Calculated properties

Calculations on SiC in P6_3/mmc with WC yield a formation energy of 0.48 eV/atom. Experiment gives SiC (phase not stated) a formation enthalpy of -15 kcal/mol (298 K).